When the (100) surface of ZnSn3O7 (P2/m) is calculated with r²SCAN, the surface energy is 1.0 J/m2. We ran r²SCAN on Zr3Ti6SbO20 (P2, monoclinic) and found that its volume is 11 Å³/atom. When a (22-3)-oriented surface of Cu6Au3Si (C2/m, monoclinic) is calculated with r²SCAN, the work function is 5.0 eV. We ran r²SCAN on ZrTaRu2 (P4/mmm) (remark: the magnetic order is undecided) and found that its largest atomic moment is 0.23 μB, its magnetisation is 0.06 T, its size of the spin polarisation at Fermi level is 49 % and its lead of parallel spins over the best other order is 1.8 meV per magnetic atom.